* clean Mo(110) surface, surface Mo atom (bonded to H and 10 Mo, and to B of the adsorbate; 0.1 Å above the adsorbate-free surface's top heavy atom; one of 3 alike) beside the adsorbed product of the step BH3 → BH2* + H*, at a coverage of 0.89/nm²: r2SCAN on r2SCAN+rVV10 geometries (remark: the product may have lower forms) ground-state QTAIM charge of Mo 0.18 e, Bader charge of Mo with the core hole (hole charge included) -0.29 e